| compound | space group | case | theory | result |
|---|---|---|---|---|
| Cd6S3Se2Te | P3m1 | -1.5% biaxial strain in the (0001) plane | Stillinger-Weber (force field) | ΔE vs. the undeformed cell 4.513 meV per atom; mean biaxial stress (tension positive) -1.834 GPa |
| wurtzite InAs | - | -3% equibiaxial strain in (0001) | revPBE | ΔE vs. the undeformed cell 19.53 meV per atom; mean biaxial stress (tension positive) -3.432 GPa |
| GeSi<sub>2</sub> | P-3m1, No. 164 | +1% equibiaxial strain in (0001) | Tersoff (force field) | ΔE vs. the undeformed cell 2.631 meV per atom; mean biaxial stress (tension positive) 1.994 GPa |
| CuAu-I Ga<sub>0.5</sub>Al<sub>0.5</sub>As | - | +1% equibiaxial strain in (001) | PBEsol | ΔE vs. the undeformed cell 1.488 meV per atom; mean biaxial stress (tension positive) 1.069 GPa |
| orthorhombic tridymite (SiO<sub>2</sub>) | C222<sub>1</sub>, No. 20 | +4.5% uniaxial deformation along [010], cell otherwise fixed | CHGNet 0.3.0 (machine-learned potential) | ΔE vs. the undeformed cell 6.154 meV per atom; uniaxial stress (tension positive) 2.397 GPa |
| t-Te | - | +1.5% equibiaxial strain in (10-10) | revPBE+D3(BJ) | ΔE vs. the undeformed cell 3.344 meV per atom; mean biaxial stress (tension positive) 1.157 GPa |
| ordered InGa<sub>0.5</sub>Al<sub>0.5</sub>O<sub>3</sub> | Cm, No. 8 | +2% equibiaxial strain in (001) | PBE | ΔE vs. the undeformed cell 5.158 meV per atom; mean biaxial stress (tension positive) 3.651 GPa |
| inverse perovskite PbBa<sub>3</sub>O | Pm-3m, No. 221 | -2.4% equibiaxial strain in (001) | PBEsol | ΔE vs. the undeformed cell 10.92 meV per atom; mean biaxial stress (tension positive) -2.356 GPa |